Relaxed structures from a DFT study of an As vacancy near the interface of pseudomorphic In0.5Ga0.5As on InP(001)

They can include metastable forms and reference structures, such as a clean host or a free molecule. Learned potentials proposed many of the starting structures, and made any amorphous part.

A periodic cell (As111Ga48In144P80, charge -3), relaxed in HSE06:
383
Lattice="11.8138 11.8138 0 -11.8138 11.8138 0 0 0 35.5036" pbc="T T T"
As -1.529 1.562 0.747
As 1.539 4.334 0.747
As -1.528 7.464 0.743
As 4.377 7.469 0.746
As 1.544 10.239 0.744
As 7.447 10.24 0.748
As 4.38 13.373 0.746
As 7.449 16.145 0.746
As -7.435 7.467 0.75
As -4.365 10.238 0.751
As -7.437 13.376 0.75
As -1.527 13.373 0.751
As -4.367 16.147 0.751
As 1.542 16.146 0.751
As -1.529 19.283 0.751
As 1.54 22.054 0.751
In 0.005 5.899 2.191
Ga -2.944 8.845 2.235
Ga 2.961 8.853 2.237
In -5.901 11.806 2.191
In 0.012 11.804 2.189
In 5.915 11.807 2.191
Ga -8.857 14.76 2.238
Ga -2.947 14.758 2.24
Ga 2.964 14.756 2.237
Ga 8.867 14.758 2.237
In -5.902 17.715 2.192
In 0.007 17.713 2.192
In 5.915 17.71 2.189
Ga -2.947 20.667 2.24
Ga 2.96 20.665 2.24
In 0.004 23.62 2.192
As -1.587 4.438 3.68
As 4.316 4.443 3.679
As -4.297 7.344 3.68
As 1.605 7.352 3.678
As -7.495 10.347 3.682
As -1.577 10.336 3.674
As 4.321 10.347 3.68
As 10.226 10.347 3.682
As -10.209 13.257 3.681
As -4.3 13.255 3.681
As 1.613 13.254 3.68
As 7.516 13.256 3.682
As 4.326 16.248 3.68
As -1.587 16.254 3.681
As -4.3 19.165 3.682
As 1.609 19.162 3.683
In 0.006 2.936 5.142
In -5.896 8.842 5.134
In 0.015 8.843 5.149
In 5.92 8.852 5.142
In -5.9 14.756 5.136
In 0.015 14.754 5.134
In 5.923 14.751 5.145
In 0.011 20.661 5.141
Ga -2.943 5.886 5.181
Ga 2.96 5.897 5.176
Ga -8.853 11.799 5.179
Ga -2.934 11.788 5.161
Ga 2.971 11.8 5.18
Ga 8.872 11.8 5.181
Ga -2.942 17.708 5.179
Ga 2.969 17.7 5.173
As -4.3 4.397 6.634
As 1.593 4.41 6.619
As -1.568 7.362 6.629
As 4.333 7.376 6.619
As -10.215 10.312 6.625
As -4.298 10.307 6.608
As 1.604 10.317 6.628
As 7.508 10.314 6.628
As -7.482 13.283 6.62
As -1.565 13.265 6.604
As 4.349 13.271 6.631
As 10.245 13.274 6.63
As -4.313 16.223 6.619
As 1.605 16.216 6.619
As -1.57 19.186 6.624
As 4.342 19.178 6.617
In 0.005 5.869 8.118
Ga -2.939 8.836 8.102
Ga 2.979 8.849 8.109
In -5.883 11.791 8.079
In 0.02 11.802 8.108
In 5.937 11.794 8.127
Ga -2.936 14.732 8.074
Ga 2.976 14.744 8.1
Ga 8.879 14.733 8.124
Ga -8.857 14.752 8.102
In -5.895 17.712 8.104
In 0.024 17.704 8.102
In 5.926 17.698 8.105
Ga 2.971 20.645 8.097
Ga -2.933 20.658 8.113
In 0.012 23.6 8.118
As -7.46 10.309 9.532
As -4.307 13.277 9.547
As -1.57 16.191 9.524
As -1.56 4.374 9.596
As 4.322 4.417 9.558
As -4.293 7.357 9.57
As 1.595 7.376 9.553
As -1.583 10.324 9.561
As 4.357 10.302 9.588
As 10.243 10.306 9.582
As 7.543 13.246 9.602
As -10.208 13.273 9.565
As 1.616 13.275 9.573
As 4.342 16.211 9.564
As -4.299 19.179 9.564
As 1.613 19.177 9.564
Ga -2.936 5.864 11.047
Ga 2.953 5.899 11.029
In -5.899 8.833 11.043
In 0.008 8.848 11.042
Ga -8.831 11.777 11.013
Ga -2.949 11.807 11.035
Ga 2.991 11.795 11.045
In -5.899 14.748 11.038
In 5.935 14.736 11.049
In 0.024 14.764 11.049
Ga -2.92 17.67 10.999
Ga 2.98 17.693 11.04
In -0.002 2.861 11.112
In 5.982 8.859 11.1
Ga 8.906 11.766 11.118
In 0.023 20.646 11.075
As -4.281 4.382 12.523
As 1.59 4.426 12.492
As -1.578 7.36 12.502
As 4.324 7.366 12.487
As -10.161 10.325 12.469
As -4.325 10.344 12.498
As 1.593 10.338 12.499
As 4.372 13.239 12.522
As -7.491 13.272 12.489
As -1.584 13.284 12.496
As -4.322 16.244 12.482
As 1.605 16.243 12.513
As -1.557 19.084 12.453
As 4.343 19.159 12.501
As 7.612 10.254 12.604
As 10.324 13.14 12.628
Ga -2.959 8.852 13.946
Ga 2.99 14.758 13.94
In 0.004 5.882 13.999
Ga 2.968 8.855 13.953
In -5.928 11.801 14.006
In 0.007 11.819 13.988
In 5.995 11.776 14.016
Ga 8.897 14.674 13.978
Ga -8.857 14.763 13.96
Ga -2.939 14.793 13.957
In -5.937 17.687 13.988
In 5.923 17.681 13.983
In 0.094 17.788 14.047
Ga 2.904 20.59 13.978
Ga -2.768 20.522 14.093
In 0.103 23.392 14.204
As -1.595 4.388 15.441
As 4.298 4.397 15.44
As -4.32 7.407 15.43
As 1.599 7.402 15.432
As -7.546 10.32 15.421
As -1.6 10.317 15.426
As 4.32 10.314 15.434
As -10.178 13.333 15.429
As -4.313 13.322 15.419
As 1.596 13.327 15.428
As 4.302 16.227 15.441
As -1.603 16.274 15.418
As -4.374 19.158 15.418
As 7.586 13.231 15.513
As 1.414 19.448 15.566
In -1.225 21.664 15.939
Ga 2.862 17.832 16.753
In -0.004 2.911 16.929
Ga -2.962 5.9 16.864
Ga 2.952 5.903 16.887
In -5.949 8.873 16.901
In -0.002 8.861 16.917
In 5.932 8.865 16.928
Ga -8.945 11.777 16.93
Ga -2.963 11.826 16.869
Ga 2.956 11.825 16.863
In 5.931 14.743 16.892
In -5.909 14.768 16.931
In -0.014 14.814 16.896
Ga -2.942 17.801 16.911
Ga 8.984 11.684 17.009
As -1.457 19.411 18.042
As 1.268 22.12 18.081
As -4.389 10.436 18.34
As 1.53 10.438 18.35
As -7.456 13.194 18.348
As -1.539 13.223 18.339
As -4.369 16.351 18.347
As 1.508 16.411 18.307
As 4.308 19.139 18.326
As -4.399 4.541 18.352
As 1.523 4.517 18.357
As -1.543 7.296 18.351
As 4.367 7.303 18.358
As 7.353 10.461 18.437
As 4.344 13.234 18.355
As 10.261 13.262 18.445
In 2.807 20.793 19.746
In -0.088 17.918 19.752
In -2.941 20.647 19.819
In -2.972 3.009 19.937
In 5.909 5.913 19.949
In -2.97 8.874 19.891
In 2.945 8.867 19.906
In -11.743 11.781 19.866
In -5.921 11.83 19.947
In -0.011 11.835 19.936
In -8.86 14.765 19.904
In -2.957 14.798 19.898
In 2.906 14.833 19.86
In 5.855 17.767 19.908
In -0.006 5.91 19.951
In 5.832 11.838 19.994
P -7.435 10.322 21.345
P -1.46 16.325 21.313
P 1.435 19.271 21.331
P 1.46 1.502 21.398
P -1.486 4.456 21.441
P -4.463 7.423 21.39
P 1.457 7.416 21.412
P 7.376 7.427 21.389
P -1.482 10.332 21.397
P 4.377 10.332 21.446
P 10.327 10.34 21.352
P -4.436 13.327 21.4
P 7.343 13.343 21.415
P 1.452 13.35 21.386
P -7.386 16.235 21.408
P 4.408 16.255 21.386
In -5.956 8.889 22.845
In -8.867 11.827 22.832
In -2.963 11.832 22.849
In 8.857 11.82 22.81
In -0.028 14.844 22.827
In -2.959 17.742 22.823
In 2.904 17.774 22.789
In -0.028 20.706 22.837
In -0.009 2.957 22.878
In -2.98 5.948 22.863
In 2.946 5.917 22.854
In -0.016 8.877 22.888
In 5.903 8.875 22.876
In 2.906 11.85 22.865
In -5.911 14.779 22.887
In 5.875 14.801 22.883
P 4.418 7.393 24.349
P -10.349 10.357 24.331
P -4.452 10.355 24.33
P 7.38 10.366 24.338
P -7.396 13.293 24.347
P -1.484 13.329 24.319
P 10.313 13.294 24.339
P -4.425 16.27 24.34
P 1.465 16.288 24.323
P -1.491 19.214 24.332
P 4.394 19.21 24.324
P 1.47 4.447 24.351
P -4.449 4.462 24.352
P -1.498 7.404 24.363
P 1.453 10.365 24.363
P 4.401 13.31 24.352
In -0.011 0.012 25.799
In -2.968 2.967 25.801
In 2.946 2.963 25.81
In -5.937 5.935 25.802
In -0.012 5.919 25.812
In 5.902 5.92 25.808
In -8.881 8.88 25.798
In -2.979 8.887 25.812
In 2.943 8.877 25.81
In 8.851 8.876 25.798
In -5.916 11.826 25.811
In 5.894 11.831 25.801
In -0.026 11.851 25.808
In -2.961 14.785 25.806
In 2.927 14.801 25.8
In -0.016 17.746 25.799
P 1.466 1.485 27.291
P -1.488 4.44 27.291
P 4.427 4.441 27.292
P -4.45 7.399 27.291
P 1.466 7.396 27.293
P 7.377 7.397 27.291
P -7.394 10.346 27.29
P 10.33 10.349 27.289
P -1.493 10.362 27.291
P 4.423 10.353 27.291
P -4.436 13.303 27.291
P 1.463 13.313 27.291
P 7.371 13.304 27.289
P -1.481 16.26 27.29
P 4.414 16.263 27.291
P 1.465 19.212 27.291
In -0.009 2.962 28.757
In -2.967 5.919 28.755
In 2.947 5.917 28.759
In -5.92 8.873 28.763
In -0.012 8.877 28.753
In 5.9 8.871 28.757
In -8.869 11.823 28.759
In -2.965 11.829 28.769
In 2.943 11.83 28.755
In 8.852 11.824 28.755
In -5.912 14.777 28.76
In -0.011 14.784 28.764
In 5.894 14.782 28.753
In -2.96 17.733 28.76
In 2.94 17.736 28.762
In -0.01 20.686 28.758
P -1.487 1.489 30.238
P -4.433 4.43 30.238
P 1.478 4.429 30.238
P -7.396 7.399 30.245
P -1.489 7.4 30.235
P 4.422 7.398 30.239
P -10.337 10.336 30.242
P -4.433 10.338 30.245
P 1.476 10.34 30.237
P 7.385 10.337 30.239
P -7.392 13.303 30.241
P -1.487 13.308 30.246
P 4.419 13.307 30.238
P -4.428 16.244 30.242
P 1.476 16.247 30.245
P -1.486 19.212 30.242
In -0.005 0.005 31.694
In -2.959 2.958 31.726
In 2.949 2.958 31.73
In -5.912 5.912 31.695
In -0.005 5.914 31.688
In 5.903 5.913 31.695
In -8.866 8.867 31.735
In -2.958 8.865 31.731
In 2.949 8.867 31.726
In 8.856 8.866 31.731
In -5.913 11.82 31.699
In -0.004 11.82 31.695
In 5.903 11.82 31.69
In -2.958 14.774 31.736
In 2.949 14.773 31.731
In -0.005 17.728 31.699
P -1.471 4.452 33.187
P 4.436 4.452 33.192
P -4.437 7.363 33.192
P 1.47 7.364 33.188
P -7.379 10.359 33.196
P -1.471 10.359 33.192
P 4.437 10.359 33.188
P 10.343 10.359 33.193
P -10.343 13.27 33.192
P -4.436 13.271 33.196
P 1.471 13.271 33.193
P 7.378 13.27 33.189
P -1.47 16.267 33.197
P 4.436 16.266 33.193
P -4.436 19.177 33.193
P 1.47 19.178 33.196
In -0.001 2.954 34.645
In -5.906 8.859 34.649
In 0.001 8.859 34.645
In 5.907 8.861 34.646
In 5.908 14.766 34.645
In -2.953 5.903 34.689
In 2.953 5.907 34.691
In -8.862 11.814 34.696
In -2.952 11.812 34.696
In 2.956 11.812 34.691
In 8.86 11.813 34.692
In -5.907 14.768 34.65
In 0.002 14.766 34.651
In -2.954 17.721 34.697
In 2.954 17.719 34.696
In 0 20.675 34.65
